formula	theory	remark	result
a single Na adatom on diamond(111), with one H on each top C atom	r2SCAN+rVV10	-	d<sub>TS</sub>(ad–H), shortest, lowest-barrier hop 3.11 Å; z<sub>TS</sub> − z<sub>top</sub>(clean) for the lowest-barrier hop 2.92 Å; net Bader charge at the saddle point of the lowest-energy hopping path 0.10 e; absolute Hirshfeld spin moment of the adatom at the saddle point of the easiest hop 0.82 μ_B
one W adatom on a θ-TaN(0001) slab whose next N layer is wholly NH	rev-vdW-DF2	an idealized termination	d<sub>TS</sub>(ad–H), shortest, lowest-barrier hop 1.77 Å; z<sub>TS</sub> − z<sub>top</sub>(clean) for the lowest-barrier hop 0.31 Å; net Bader charge at the saddle point of the lowest-energy hopping path 1.50 e; absolute Hirshfeld spin moment of the adatom at the saddle point of the easiest hop 1.17 μ_B
single Cr adatom on H/Ru(0001) (θ_H = 1 ML in fcc hollows)	r2SCAN+rVV10	-	d<sub>min</sub>(adatom–H) at the lowest-energy adsorption site 1.98 Å; height above the topmost atom of the clean surface at the most stable adsorption site 1.15 Å; Bader charge at the lowest-energy site 0.82 e; size of the adatom's Hirshfeld spin moment at its lowest-energy binding site 4.20 μ_B